TlNbO3 (space group P21/c) / r2SCAN+rVV10 / heat of formation: -2.3 eV per atom